First-principles data

rock-salt AgCl in Fm-3m; r²SCAN; average Bader charge of Ag 0.62 e; average Bader charge of Cl -0.62 e
Mg2PdAg in P4/mmm; r²SCAN; DOS at E<sub>F</sub> 0.32 per eV per atom
BiBa<sub>3</sub>I<sub>3</sub> in Pm-3m, #221; r2SCAN+rVV10; E<sub>hull</sub> 22 meV atom⁻¹; cohesive energy (E<sub>coh</sub>) 3.72 eV/atom; ρ 4.82 g cm⁻³; formation energy with SOC -1.763 eV/atom
Pd<sub>2</sub>AgS<sub>3</sub> in P-3m1, #164; r²SCAN; bulk modulus 68 GPa
RuCu<sub>2</sub>Pb<sub>2</sub>Sr<sub>2</sub>O<sub>8</sub>Cl in P4/mmm, #123; r2SCAN+U; E<sub>f</sub> -1.71 eV/atom
Pd<sub>2</sub>Nb in Immm, #71; r²SCAN; imaginary part of the interband dielectric function at 0.5 eV 30; imaginary part of the interband dielectric function at 0.75 eV 24; imaginary part of the interband dielectric function at 1 eV 25; imaginary part of the interband dielectric function at 1.25 eV 28; imaginary part of the interband dielectric function at 1.5 eV 24; imaginary part of the interband dielectric function at 2 eV 24
PaCu4Si3 in P4/mmm; r²SCAN; calculated electronic band gap 0.00 eV
In<sub>2</sub>Cu<sub>9</sub>Ca in R-3m, #166; r²SCAN; width of the hyperbolic frequency range 0.00 eV; average interband contribution to Im(ε) in the 800–2500 nm range 62
AgF<sub>3</sub> in Pnma, #62; r²SCAN; bulk modulus 15 GPa
TaWIr2 in P4/mmm; r²SCAN; calculated fundamental gap including spin–orbit effects 0.00 eV
Ti<sub>2</sub>ZrHf<sub>6</sub> in P6/mmm, #191; r²SCAN; imaginary part of the interband dielectric function at 3 eV 16; imaginary part of the interband dielectric function at 5 eV 7.9
Ce4TiO4Se4 in C2/m; r²SCAN; first-neighbor distance r(Ti–O) 1.92 angstrom; first-neighbor distance r(Ce–O) 2.33 angstrom; first-neighbor distance r(Ti–Se) 2.68 angstrom; first-neighbor distance r(Ce–Se) 3.10 angstrom
InTa<sub>2</sub>B in P6<sub>3</sub>/mmc, #194; r²SCAN; shear modulus G 107 GPa; Young's modulus E 266 GPa; ν 0.24; ρ 12.5 g cm⁻³; inverse volume compressibility 169 GPa; universal anisotropy index A^U 0.05
ZrNbO4 in Cmmm; HSE06; calculated minimum direct band gap 1.59 eV
Bi<sub>2</sub>YO<sub>4</sub>I in P4/mmm, #123; r²SCAN; I quadrupolar coupling constant C<sub>Q</sub> (absolute value) 231 MHz; highest NQR transition frequency for I 69.4 MHz
Np<sub>2</sub>PaRb<sub>2</sub>Se<sub>6</sub> in C2/m, #12; r2SCAN+rVV10 shifted to the HSE06 gap; calculated absorption onset relative to the band gap 0.19 eV; direct absorption onset at α = 10 μm⁻¹ 2.53 eV; α at 589 nm (direct transitions only) 6.3 per μm; ideal PCE at 0.5 μm absorber thickness (direct transitions only) 19.2 %
C10H6O6 in C2/c; r2SCAN+rVV10; calculated electronic band gap 2.51 eV
Zn<sub>4</sub>AuPt<sub>3</sub>Sr<sub>2</sub> in P-4m2, #115; r²SCAN; average volume per atom 19.9 Å^3/atom
ThIr2Si2 in P4/nmm; r²SCAN; elastic constant C<sub>11</sub> 319 GPa; elastic constant C<sub>12</sub> 137 GPa; elastic constant C<sub>13</sub> 152 GPa; elastic constant C<sub>33</sub> 318 GPa; elastic constant C<sub>44</sub> 103 GPa; elastic constant C<sub>66</sub> 84.9 GPa
NiPdTe6 in R-3; r2SCAN+rVV10; CIELAB lightness L* 88; redness (a*) -2; b* value 1; chroma C* 2
CsRb2YCl6 in P21/c; HSE06; calculated electronic band gap 6.60 eV
U<sub>2</sub>Pb<sub>3</sub>Se<sub>8</sub> in C2/m, #12; r2SCAN+rVV10; first-neighbor distance r(U–Se) 2.66 angstrom; first-neighbor distance r(Pb–Se) 2.96 angstrom
AlTiW2O8 in P-1; r2SCAN+U; splitting between the top valence band and the next same-spin band 0.09 eV
TmErF<sub>6</sub> in Fm-3m, #225; r2SCAN shifted to the HSE06 gap; direct absorption onset at α = 10 μm⁻¹ 10.43 eV; α at 589 nm (direct transitions only) 0.00 per μm; ideal PCE at 0.5 μm absorber thickness (direct transitions only) 0.0 %